First-principles data

electron-attachment-induced fragmentation of vapor-phase RhCl2 into RhCl⁻ and neutral Cl by CCSD(T)//ωB97X-D3(BJ) (remark: not checked against measurements) → 0 K thermochemical threshold energy 1.60 eV
gas-phase dissociative electron attachment e⁻ + AsH(OMe) → As(OMe)⁻ + H by ωB97M-V//ωB97X-D3(BJ) (remark: not checked against measurements) → 0 K thermochemical threshold energy 1.96 eV
the gas-phase dissociative electron attachment e⁻ + TiCpH2 → TiCpH + H⁻ by B2GP-PLYP-D3(BJ)//ωB97X-D3(BJ) (remark: not checked against measurements) → 0 K thermochemical threshold energy 1.87 eV
dissociative electron capture by gaseous BCl2(NCO) to give BCl(NCO) + Cl⁻ by PBE0-D3(BJ)//ωB97X-D3(BJ) (remark: not checked against measurements) → 0 K thermochemical threshold energy 1.48 eV
electron-attachment-induced fragmentation of vapor-phase TiOBr into TiBr⁻ and neutral O by ωB97M-V//ωB97X-D3(BJ) (remark: not checked against measurements) → 0 K thermochemical threshold energy 5.68 eV
the gas-phase dissociative ionization e⁻ + AlCl2(SH) → AlCl2 + SH⁺ + 2 e⁻ by PBE0-D3(BJ)//ωB97X-D3(BJ) (remark: not checked against measurements) → 0 K thermochemical threshold energy 14.23 eV
electron-attachment-induced CO loss from gas-phase Co(CO)2(NO)(PH3) giving Co(CO)(NO)(PH3)⁻ by PBE0-D3(BJ)//ωB97X-D3(BJ) (remark: not checked against measurements) → 0 K thermochemical threshold energy 0.40 eV
gas-phase dissociative electron attachment e⁻ + Ta(NtBu)(NH2) → Ta(NH2)⁻ + NtBu by B2GP-PLYP-D3(BJ)//ωB97X-D3(BJ) (remark: not checked against measurements; spin-contaminated) → 0 K thermochemical threshold energy 6.03 eV